Computed values

With harmonic transition-state theory on RPBE//rev-vdW-DF2, we obtain for the O-transfer step from adsorbed HCOO to the Mo(321) surface, HCOO* → HCO* + O* a log10 of the forward rate coefficient in s⁻¹ at 200 °C of 3.9, a log10 of the forward rate coefficient in s⁻¹ at 300 °C of 5.4, a log10 of the forward rate coefficient in s⁻¹ at 400 °C of 6.4 and a lg(k_rev/s⁻¹) at 300 °C, site-normalised, unit coverages of -1.9. Calculations on the gas-phase dissociative electron attachment e⁻ + ZrMeF → ZrF⁻ + CH3 with B2GP-PLYP-D3(BJ)//ωB97X-D3(BJ) (remark: not checked against measurements; a ground state's spin is unsure; spin-contaminated) yield a thermodynamic threshold (T = 0 K) of 2.21 eV. With PW6B95-D3(BJ)//ωB97X-D3(BJ), we obtain for the gas-phase oxidative addition Pt(CH3)2(cod) + SiH2Cl2 → PtH(SiHCl2)(CH3)2(cod) (cod: 1,5-cyclooctadiene) (remark: the same calculation in ωB97M-V missed its lab check on transition metals' reaction enthalpies) a H(products) − H(reactants) at 298 K of -14.3 kJ mol⁻¹. With PBE0-D3(BJ), we obtain for gaseous CH2F2 a μ of 1.89 D, an ε_HOMO of -9.94 eV, a calculated HOMO-LUMO energy gap of 9.86 eV, a ZPE of 86.3 kJ mol⁻¹, a standard absolute molar entropy, 298 K of 246 J/(mol K) and a calculated harmonic wavenumber of the strongest IR absorption band of 1116 cm⁻¹. With DD-RSH-CAM, we obtain for interstitial B in GaAl7N8 (space group Cm) (an ordered alloy) a B–N nearest-neighbour bond length for charge +3 of 1.47 angstrom, a B–N nearest-neighbour bond length for charge +2 of 1.57 angstrom, a B–N nearest-neighbour bond length for charge +1 of 1.66 angstrom, a B–N nearest-neighbour bond length for charge 0 of 1.33 angstrom, a B–N nearest-neighbour bond length for charge -1 of 1.39 angstrom and a B–N nearest-neighbour bond length for charge -2 of 1.45 angstrom. Calculations on gaseous Ru(cod) (name: (1,5-cyclooctadiene)ruthenium) with binary-encounter-Bethe (BEB) theory on Hartree-Fock orbitals with an ωB97M-V threshold (remark: not checked against measurements; Hartree-Fock's electronic state may differ from DFT's) yield a total electron impact ionisation cross-section at 8 eV of 0.438 Å², a total electron impact ionisation cross-section at 10 eV of 1.37 Å², a total electron impact ionisation cross-section at 12 eV of 3.03 Å², a total electron impact ionisation cross-section at 15 eV of 6.18 Å², a total electron impact ionisation cross-section at 20 eV of 11.9 Å² and a total electron impact ionisation cross-section at 30 eV of 19.8 Å². Calculations on wz-AlN with a cation-site Sc concentration of 41.7% ((0001) film at -1% biaxial strain, one quasi-random Al28Sc20N48 cell) with r2SCAN+rVV10 yield an effective number of nearest neighbors of Al of 4.0, an average bond length l_av of Al of 1.907 angstrom, an effective number of nearest neighbors of Sc of 4.0, an average bond length l_av of Sc of 2.068 angstrom, an effective number of nearest neighbors of N of 3.8 and an average bond length l_av of N of 1.957 angstrom. Calculations on the reaction SiF2CH3(a) → SiFCH3(a) + F(a) on δ-Ni2Si(100), Ni termination, b < a < c axis convention with optB88-vdW//rev-vdW-DF2 (remark: not checked against measurements) yield a ΔE_r (each adsorbed species calculated separately) of 0.65 eV. Calculations on H atom loss from gas-phase NiHCl⁻ to give NiCl⁻ with ωB97M-V//ωB97X-D3(BJ) (remark: not checked against measurements; a ground state's spin is unsure) yield a dissociation energy D_0 of 3.52 eV. With r2SCAN, we obtain for an O atom (bonded to 2 In and 1 Ga at 1.84 to 2.21 Å) (the higher in coupling of 2 such) in amorphous In-Ga oxide (In:Ga = 1:2) (defect-free, quenched sample 2) (remark: such values missed their lab check; a learned potential made the glass) a ¹⁷O C_Q of 5.14 MHz and an EFG tensor asymmetry of 0.65. With vdW-DF2, we obtain for HNEt2 adsorbed on bare Co(0001) (coverage 1.19 per nm², intact) (remark: the same calculation in r2SCAN+rVV10 missed its lab check) an E_slab+ads − E_slab − E_ads,free of -0.75 eV. Calculations on P42/nmc-phase ZrO2 whose cation sites are 6.25% Mg and whose O sites are 3.12% vacant, the vacancies compensating the dopant (stress-free, one quasi-random Zr30Mg2O62 cell) with r2SCAN+rVV10 yield an effective number of nearest neighbors of Mg of 5.0, an average bond length l_av of Mg of 2.073 angstrom, an effective number of nearest neighbors of Zr of 6.7, an average bond length l_av of Zr of 2.152 angstrom, an effective number of nearest neighbors of O of 3.4 and an average bond length l_av of O of 2.149 angstrom. Calculations on the reaction O-H* + InMe3 → O-InMe2* + CH4 (InMe3 = trimethylindium) at a full inhibitor layer of (dimethylamino)trimethylsilane (bound by SiMe3(NMe2) + H* → SiC3H9* + C2H7N; 2.8 per nm²) on OH-terminated amorphous SiO2 (4.1 OH nm⁻²) (1.45 nm² cell, gas at 10 Pa) with transition-state theory on HSE06-D3(BJ)//r2SCAN+rVV10 (remark: not checked against measurements; one patch of a glass that a learned potential made; the slab has a lower form; with estimated vibrations) yield a log10 of the site-normalised net rate (s⁻¹) at 150 °C, parallel reactions not considered of -12.5, a log10 of the site-normalised net rate (s⁻¹) at 250 °C, parallel reactions not considered of -10.7 and a log10 of the site-normalised net rate (s⁻¹) at 350 °C, parallel reactions not considered of -9.4. Calculations on gaseous RhCp(CO)(py) (name: carbonyl(cyclopentadienyl)(pyridine)rhodium) with ωB97M-V without VV10//ωB97X-D3(BJ) (remark: not checked against measurements) yield a rotationally averaged electronic polarisability in the static limit of 25.3 Å³. With RPBE, we obtain for interstitial O at the Σ17 (1 -5 5)/(-7 -1 1) asymmetric grain boundary (61.9°) in fluorite CoSi2 (site ranked 70 of 77 from the most stable by a learned potential, 0.99 solute atoms per nm²) (remark: not checked against measurements; may depend on the cell's size) a ΔE_seg relative to the lowest-energy bulk site in CoSi2 (negative values favor segregation) of 0.56 eV. Calculations on gaseous FSO3H (name: fluorosulfonic acid) with binary-encounter-Bethe (BEB) theory on Hartree-Fock orbitals with an ωB97M-V threshold (remark: not checked against measurements) yield a total electron impact ionisation cross-section at 200 eV of 6.29 Å², a total electron impact ionisation cross-section at 500 eV of 4.10 Å² and a total electron impact ionisation cross-section at 1000 eV of 2.59 Å².